{"compound": "orthorhombic platinum silicide", "system": "Sn substitutional on Pt, substituted fraction x = 1/16", "method": "vdW-DF2", "remark": "doubtful: it includes the strain energy of another functional's geometry", "ΔE_sub [eV]": 3.36}
{"compound": "Ca2PtNi3", "space_group": "#166", "system": "Sr substitutional on Ca, substituted fraction x = 1/8", "method": "MACE-MPA-0 (machine-learned potential)", "ΔE_sub [eV]": 0.57}
{"compound": "La2PtNi4Sb3", "space_group": "C222", "system": "Sn substituting for Sb (5-fold site), 1 in 9", "method": "r2SCAN", "ΔE_sub [eV]": 0.62}
{"compound": "RuAl2", "space_group": "#139", "system": "Pd substitutional on Ru, substituted fraction x = 1/16", "method": "TM", "remark": "doubtful: it includes the strain energy of another functional's geometry", "ΔE_sub [eV]": 0.70}
{"compound": "Y2ZnSn", "space_group": "#2", "system": "As substitutional on Sn, substituted fraction x = 1/8", "method": "BEEF-vdW", "remark": "doubtful: it includes the strain energy of another functional's geometry", "ΔE_sub [eV]": -1.04}
{"compound": "ZrSnSe4", "space_group": "I-4", "system": "Ga substituting for Sn, 1 in 5", "method": "HSE06", "ΔE_sub [eV]": 0.91}
{"compound": "Ba8RhAu4", "space_group": "#166", "system": "In substitutional on Au (site 1 of 2), substituted fraction x = 1/8", "method": "PET-MAD-S 1.6 (machine-learned potential)", "ΔE_sub [eV]": 1.00}
{"compound": "TiTaMo2", "space_group": "P4/mmm", "system": "Hf substituting for Ta, 1 in 8", "method": "mBEEF", "remark": "doubtful: it includes the strain energy of another functional's geometry", "ΔE_sub [eV]": 0.55}
{"compound": "Mn4As6S3", "space_group": "#160", "system": "Ge substitutional on As (site 2 of 4), substituted fraction x = 1/12", "method": "rMS-RPBEl", "remark": "doubtful: it includes the strain energy of another functional's geometry", "ΔE_sub [eV]": 0.38}
{"compound": "Zn8S5Se3", "space_group": "#25", "system": "Li substitutional on Zn (site 4 of 5), substituted fraction x = 1/16", "method": "PBEsol", "ΔE_sub [eV]": 0.33}
{"compound": "Sr2Cu2SSeF2", "space_group": "P4mm", "system": "Mg substituting for Cu, 1 in 8", "method": "r2SCAN+rVV10", "ΔE_sub [eV]": 0.46}
{"compound": "In4AlP4As", "space_group": "Imm2", "system": "Sn substituting for In (site 3 of 4), 1 in 12", "method": "HSE06", "remark": "doubtful: it includes the strain energy of another functional's geometry", "ΔE_sub [eV]": 1.65}